crystal  space group  method  calculated band gap [eV]
hexagonal strontium niobium selenide SrNb₃Se₆  P6₃/mcm, hexagonal  HSE06 hybrid DFT  0.0